DFT results

At the r²SCAN level, the 119Sn Mössbauer spectrum of LaMg2InSn (Cmcm) shows a Sn isomer shift relative to CaSnO3 or SnO2 of 2.00 mm/s, a Sn quadrupole splitting of -1.52 mm/s, an electric field gradient V_zz at Sn of 17.9 ×10²¹ V/m² and a η of the EFG at Sn of 0.40. At the r²SCAN level, YZrGe (I4/mmm) shows a cell volume per atom of 23.0 A^3/atom.